amorphous InZnO_x (In/Zn = 2/1), O atom (bonded to 4 In; 3.39 Å from the defect) at an O vacancy (charge +2; the missing O was bonded to 3 In and 1 Zn; nearest metals In at 2.0 Å, Zn at 2.4 Å, In at 2.5 Å, In at 2.6 Å and Zn at 3.2 Å) by r2SCAN (remark: not checked against measurements; a learned potential made the glass; without the cell's charged background, about 0.2 eV higher per unit of positive charge; with the core hole its sign may differ) => initial-state O 1s core-level binding energy shift relative to the O average in the defect-free film -0.01 eV, change in the atom's initial-state O 1s binding energy on introducing the defect -0.37 eV
amorphous Ga-Zn oxide (Ga:Zn = 1:5), O atom (bonded to 4 Zn; 3.83 Å from the defect) at an O vacancy holding two H (charge +2; as one H on metal and a hydroxyl; the missing O was bonded to 1 Ga and 3 Zn; nearest metals Ga at 1.8 Å, Zn at 1.9 Å, Zn at 2.5 Å, Ga at 3.2 Å and Zn at 3.2 Å) by r2SCAN (remark: not checked against measurements; a learned potential made the glass; without the cell's charged background, about 0.2 eV higher per unit of positive charge; with the core hole its sign may differ) => initial-state O 1s core-level binding energy shift relative to the O average in the defect-free film 0.32 eV, change in the atom's initial-state O 1s binding energy on introducing the defect 0.07 eV
non-crystalline In–Ga–Zn oxide with [In]:[Ga]:[Zn] = 4:2:3, O atom (bonded to 1 In, 1 Ga and 1 Zn; 3.17 Å from the defect) at an O vacancy (charge +2; the missing O was bonded to 1 In, 1 Ga and 1 Zn; nearest metals In at 2.3 Å, Zn at 2.7 Å, Zn at 2.7 Å, Ga at 3.2 Å and Ga at 3.4 Å) by r2SCAN (remark: not checked against measurements; a learned potential made the glass; includes a lasting rearrangement of the glass; without the cell's charged background, about 0.2 eV higher per unit of positive charge; with the core hole its sign may differ) => initial-state O 1s core-level binding energy shift relative to the O average in the defect-free film -0.38 eV, change in the atom's initial-state O 1s binding energy on introducing the defect -0.26 eV
InGaZnO4 with an amorphous structure, O atom (bonded to 1 In and 2 Ga; 2.58 Å from the defect) at interstitial H (charge +1; as a hydroxyl; nearest metals Zn at 2.6 Å, In at 2.6 Å, Ga at 2.6 Å, In at 2.7 Å and Zn at 2.8 Å) by r2SCAN (remark: not checked against measurements; a learned potential made the glass; includes a lasting rearrangement of the glass; without the cell's charged background, about 0.2 eV higher per unit of positive charge; with the core hole its sign may differ) => initial-state O 1s core-level binding energy shift relative to the O average in the defect-free film -0.33 eV, change in the atom's initial-state O 1s binding energy on introducing the defect -0.09 eV
non-crystalline In–Ga–Zn oxide with [In]:[Ga]:[Zn] = 5:1:6, O atom (neighbours Zn at 2.00 Å (which has 4 O), Zn at 2.06 Å (5 O), Zn at 2.06 Å (4 O), In at 2.14 Å (5 O); 3.92 Å from the defect) at an O vacancy holding one H (charge +1; as H on metal; the missing O was bonded to 1 In and 2 Zn; nearest metals Zn at 1.9 Å, Zn at 2.0 Å, In at 2.3 Å, Zn at 2.8 Å and Zn at 3.1 Å) by r2SCAN (remark: not checked against measurements; a learned potential made the glass; includes a lasting rearrangement of the glass; without the cell's charged background, about 0.2 eV higher per unit of positive charge; with the core hole its sign may differ) => initial-state O 1s core-level binding energy shift relative to the O average in the defect-free film -0.42 eV, change in the atom's initial-state O 1s binding energy on introducing the defect -0.33 eV
amorphous Ga-Zn oxide (Ga:Zn = 1:2), O atom (bonded to 4 Zn; 3.83 Å from the defect) at an O vacancy holding one H (charge -1; as H on metal; the missing O was bonded to 3 Ga; nearest metals Ga at 1.5 Å, Ga at 1.9 Å, Ga at 2.0 Å, Zn at 2.5 Å and Zn at 3.4 Å) by r2SCAN (remark: not checked against measurements; a learned potential made the glass; it may ionize in a larger cell; metals trap two of the electrons, and in HSE06 such forms are almost never as stable as charge +1; without the cell's charged background, about 0.2 eV higher per unit of positive charge; with the core hole its sign may differ) => initial-state O 1s core-level binding energy shift relative to the O average in the defect-free film -0.11 eV, change in the atom's initial-state O 1s binding energy on introducing the defect -0.15 eV
non-crystalline In–Ga–Zn oxide with [In]:[Ga]:[Zn] = 3:1:1, O atom (bonded to 1 In, 1 Ga and 2 Zn; 3.34 Å from the defect) at an O vacancy (charge +2; the missing O was bonded to 2 In and 2 Zn; nearest metals In at 2.0 Å, In at 2.2 Å, Zn at 2.6 Å, Zn at 2.9 Å and Zn at 3.1 Å) by r2SCAN (remark: not checked against measurements; a learned potential made the glass; includes a lasting rearrangement of the glass; without the cell's charged background, about 0.2 eV higher per unit of positive charge; with the core hole its sign may differ) => initial-state O 1s core-level binding energy shift relative to the O average in the defect-free film 0.46 eV, change in the atom's initial-state O 1s binding energy on introducing the defect 0.07 eV
amorphous InGaO_x (In/Ga = 1/2), O atom (bonded to 1 In and 2 Ga; 2.83 Å from the defect) at an O vacancy holding two H (charge 0; as two H on metals; the missing O was bonded to 2 Ga; nearest metals Ga at 1.7 Å, Ga at 1.9 Å, Ga at 2.6 Å, In at 3.4 Å and In at 3.5 Å) by r2SCAN (remark: not checked against measurements; a learned potential made the glass; includes a lasting rearrangement of the glass; with the core hole its sign may differ) => initial-state O 1s core-level binding energy shift relative to the O average in the defect-free film -0.05 eV, change in the atom's initial-state O 1s binding energy on introducing the defect -0.06 eV
amorphous InGaO_x (In/Ga = 1/1), O atom (bonded to 1 In and 2 Ga; 3.49 Å from the defect) at an O vacancy (charge +2; the missing O was bonded to 1 In and 2 Ga; nearest metals In at 2.2 Å, Ga at 2.4 Å, Ga at 2.8 Å, In at 2.9 Å and In at 3.4 Å) by r2SCAN (remark: not checked against measurements; a learned potential made the glass; includes a lasting rearrangement of the glass; without the cell's charged background, about 0.2 eV higher per unit of positive charge; with the core hole its sign may differ) => initial-state O 1s core-level binding energy shift relative to the O average in the defect-free film 0.37 eV, change in the atom's initial-state O 1s binding energy on introducing the defect 0.07 eV
amorphous In-Zn oxide (In:Zn = 1:2), O atom (bonded to 1 In and 3 Zn; 2.92 Å from the defect) at interstitial H (charge -1; as a hydroxyl; nearest metals Zn at 2.2 Å, In at 2.5 Å, Zn at 2.5 Å, Zn at 2.6 Å and Zn at 2.7 Å) by r2SCAN (remark: not checked against measurements; a learned potential made the glass; it may ionize in a larger cell; metals trap two of the electrons, and in HSE06 such forms are almost never as stable as charge +1; includes a lasting rearrangement of the glass; without the cell's charged background, about 0.2 eV higher per unit of positive charge; with the core hole its sign may differ) => initial-state O 1s core-level binding energy shift relative to the O average in the defect-free film -0.09 eV, change in the atom's initial-state O 1s binding energy on introducing the defect -0.04 eV
non-crystalline In–Ga–Zn oxide with [In]:[Ga]:[Zn] = 1:4:1, O atom (bonded to 1 In, 1 Ga and 1 Zn; 2.72 Å from the defect) at an O vacancy holding one H (charge +1; as H on metal; the missing O was bonded to 1 In and 2 Ga; nearest metals Ga at 2.0 Å, In at 2.1 Å, Ga at 2.2 Å, Ga at 3.1 Å and In at 3.6 Å) by r2SCAN (remark: not checked against measurements; a learned potential made the glass; without the cell's charged background, about 0.2 eV higher per unit of positive charge; with the core hole its sign may differ) => initial-state O 1s core-level binding energy shift relative to the O average in the defect-free film -0.14 eV, change in the atom's initial-state O 1s binding energy on introducing the defect 0.04 eV
non-crystalline In–Ga–Zn oxide with [In]:[Ga]:[Zn] = 3:1:2, O atom (bonded to 3 In and 1 Ga; 3.61 Å from the defect) at interstitial H (charge -1; as a hydroxyl; nearest metals In at 2.5 Å, In at 2.6 Å, Zn at 2.6 Å, Zn at 2.7 Å and Zn at 2.7 Å) by r2SCAN (remark: not checked against measurements; a learned potential made the glass; metals trap two of the electrons, and in HSE06 such forms are almost never as stable as charge +1; includes a lasting rearrangement of the glass; without the cell's charged background, about 0.2 eV higher per unit of positive charge; with the core hole its sign may differ) => initial-state O 1s core-level binding energy shift relative to the O average in the defect-free film -0.50 eV, change in the atom's initial-state O 1s binding energy on introducing the defect -0.12 eV
amorphous In-Ga oxide (In:Ga = 3:1), O atom (bonded to 3 In; 3.75 Å from the defect) at interstitial H (charge -1; as a hydroxyl; nearest metals In at 2.3 Å, In at 2.4 Å, In at 2.7 Å, In at 2.9 Å and In at 2.9 Å) by r2SCAN (remark: not checked against measurements; a learned potential made the glass; metals trap two of the electrons, and in HSE06 such forms are almost never as stable as charge +1; without the cell's charged background, about 0.2 eV higher per unit of positive charge; with the core hole its sign may differ) => initial-state O 1s core-level binding energy shift relative to the O average in the defect-free film -0.06 eV, change in the atom's initial-state O 1s binding energy on introducing the defect 0.01 eV
amorphous InZnO_x (In/Zn = 5/1), O atom (bonded to 4 In; 2.94 Å from the defect) at interstitial H (charge -1; as H on metal; nearest metals In at 1.8 Å, In at 1.9 Å, In at 2.1 Å, Zn at 3.1 Å and In at 3.4 Å) by r2SCAN (remark: not checked against measurements; a learned potential made the glass; the structure isn't a minimum in HSE06; usually not the lowest form at this charge; without the cell's charged background, about 0.2 eV higher per unit of positive charge; with the core hole its sign may differ) => initial-state O 1s core-level binding energy shift relative to the O average in the defect-free film 0.48 eV, change in the atom's initial-state O 1s binding energy on introducing the defect 0.07 eV
amorphous GaZnO_x (Ga/Zn = 5/1), O atom (bonded to 2 Ga and 1 Zn; 2.55 Å from the defect) at interstitial H (charge +1; as a hydroxyl; nearest metals Ga at 2.5 Å, Ga at 2.5 Å, Ga at 2.8 Å, Zn at 3.1 Å and Zn at 3.3 Å) by r2SCAN (remark: not checked against measurements; a learned potential made the glass; without the cell's charged background, about 0.2 eV higher per unit of positive charge; with the core hole its sign may differ) => initial-state O 1s core-level binding energy shift relative to the O average in the defect-free film -0.19 eV, change in the atom's initial-state O 1s binding energy on introducing the defect 0.10 eV
non-crystalline In–Ga–Zn oxide with [In]:[Ga]:[Zn] = 1:3:2, O atom (bonded to 2 Ga and 2 Zn; to 2 Ga and 1 Zn without the defect; 3.88 Å from the defect) at interstitial H (charge +1; as a hydroxyl; nearest metals Ga at 2.3 Å, Zn at 2.4 Å, Zn at 2.5 Å, Zn at 2.7 Å and Ga at 2.9 Å) by r2SCAN (remark: not checked against measurements; a learned potential made the glass; includes a lasting rearrangement of the glass; without the cell's charged background, about 0.2 eV higher per unit of positive charge; with the core hole its sign may differ) => initial-state O 1s core-level binding energy shift relative to the O average in the defect-free film 0.52 eV, change in the atom's initial-state O 1s binding energy on introducing the defect 0.77 eV
amorphous In-Zn oxide (In:Zn = 1:5), O atom (bonded to 3 In and 1 Zn; 3.08 Å from the defect) at interstitial H (charge -1; as a hydroxyl; nearest metals Zn at 2.4 Å, Zn at 2.5 Å, Zn at 2.7 Å, Zn at 2.8 Å and In at 2.8 Å) by r2SCAN (remark: not checked against measurements; a learned potential made the glass; it may ionize in a larger cell; metals trap two of the electrons, and in HSE06 such forms are almost never as stable as charge +1; includes a lasting rearrangement of the glass; without the cell's charged background, about 0.2 eV higher per unit of positive charge; with the core hole its sign may differ) => initial-state O 1s core-level binding energy shift relative to the O average in the defect-free film -0.04 eV, change in the atom's initial-state O 1s binding energy on introducing the defect 0.07 eV
non-crystalline In–Ga–Zn oxide with [In]:[Ga]:[Zn] = 4:1:1, O atom (bonded to 3 In and 1 Ga; 3.12 Å from the defect) at an O vacancy (charge +2; the missing O was bonded to 3 In; nearest metals In at 2.3 Å, In at 2.5 Å, In at 2.8 Å, In at 3.0 Å and In at 3.1 Å) by r2SCAN (remark: not checked against measurements; a learned potential made the glass; without the cell's charged background, about 0.2 eV higher per unit of positive charge; with the core hole its sign may differ) => initial-state O 1s core-level binding energy shift relative to the O average in the defect-free film -0.02 eV, change in the atom's initial-state O 1s binding energy on introducing the defect 0.32 eV
non-crystalline In–Ga–Zn oxide with [In]:[Ga]:[Zn] = 2:3:1, O atom (bonded to 2 In, 1 Ga and 1 Zn; 2.96 Å from the defect) at interstitial H (charge +1; as a hydroxyl; nearest metals In at 2.5 Å, In at 2.6 Å, In at 2.8 Å, In at 2.9 Å and Ga at 3.1 Å) by r2SCAN (remark: not checked against measurements; a learned potential made the glass; without the cell's charged background, about 0.2 eV higher per unit of positive charge; with the core hole its sign may differ) => initial-state O 1s core-level binding energy shift relative to the O average in the defect-free film -0.09 eV, change in the atom's initial-state O 1s binding energy on introducing the defect 0.01 eV
amorphous In-Zn oxide (In:Zn = 1:3), O atom (bonded to 2 In and 2 Zn; 3.06 Å from the defect) at an O vacancy (charge +2; the missing O was bonded to 4 Zn; nearest metals Zn at 1.9 Å, Zn at 2.1 Å, Zn at 2.4 Å, Zn at 2.9 Å and Zn at 2.9 Å) by r2SCAN (remark: not checked against measurements; a learned potential made the glass; without the cell's charged background, about 0.2 eV higher per unit of positive charge; with the core hole its sign may differ) => initial-state O 1s core-level binding energy shift relative to the O average in the defect-free film 0.48 eV, change in the atom's initial-state O 1s binding energy on introducing the defect 0.24 eV
amorphous In-Ga oxide (In:Ga = 2:1), O atom (bonded to 4 In; 3.57 Å from the defect) at interstitial H (charge +1; as a hydroxyl; nearest metals In at 2.5 Å, Ga at 2.6 Å, In at 2.6 Å, Ga at 2.8 Å and In at 2.8 Å) by r2SCAN (remark: not checked against measurements; a learned potential made the glass; without the cell's charged background, about 0.2 eV higher per unit of positive charge; with the core hole its sign may differ) => initial-state O 1s core-level binding energy shift relative to the O average in the defect-free film 0.47 eV, change in the atom's initial-state O 1s binding energy on introducing the defect 0.06 eV
non-crystalline In–Ga–Zn oxide with [In]:[Ga]:[Zn] = 3:2:1, O atom (bonded to 2 In and 1 Ga; 3.07 Å from the defect) at an O vacancy (charge +2; the missing O was bonded to 3 In and 1 Zn; nearest metals In at 2.3 Å, In at 2.3 Å, Zn at 2.5 Å, In at 2.5 Å and Ga at 3.4 Å) by r2SCAN (remark: not checked against measurements; a learned potential made the glass; includes a lasting rearrangement of the glass; without the cell's charged background, about 0.2 eV higher per unit of positive charge; with the core hole its sign may differ) => initial-state O 1s core-level binding energy shift relative to the O average in the defect-free film 0.07 eV, change in the atom's initial-state O 1s binding energy on introducing the defect 0.10 eV
amorphous In-Ga-Zn oxide (In:Ga:Zn = 1:2:1), O atom (bonded to 1 In, 2 Ga and 1 Zn; 2.54 Å from the defect) at interstitial H (charge +1; as a hydroxyl; nearest metals Zn at 2.3 Å, In at 2.4 Å, Ga at 2.6 Å, In at 2.6 Å and Ga at 2.8 Å) by r2SCAN (remark: not checked against measurements; a learned potential made the glass; without the cell's charged background, about 0.2 eV higher per unit of positive charge; with the core hole its sign may differ) => initial-state O 1s core-level binding energy shift relative to the O average in the defect-free film 0.73 eV, change in the atom's initial-state O 1s binding energy on introducing the defect 0.04 eV
Ga2O3 with an amorphous structure, O atom (bonded to 3 Ga; to 2 Ga without the defect; 3.09 Å from the defect) at interstitial H (charge -1; as a hydroxyl; nearest metals Ga at 2.4 Å, Ga at 2.5 Å, Ga at 2.8 Å, Ga at 3.0 Å and Ga at 3.0 Å) by r2SCAN (remark: not checked against measurements; a learned potential made the glass; metals trap two of the electrons; includes a lasting rearrangement of the glass; without the cell's charged background, about 0.2 eV higher per unit of positive charge; with the core hole its sign may differ) => initial-state O 1s core-level binding energy shift relative to the O average in the defect-free film -0.09 eV, change in the atom's initial-state O 1s binding energy on introducing the defect -0.35 eV